At the rev-vdW-DF2 level, EtCOOH adsorbed on bare Ru(0001) (molecular adsorption, coverage 0.99 nm⁻²) shows a shortest O(adsorbate)-Ru(surface) bond length of 2.14 Å.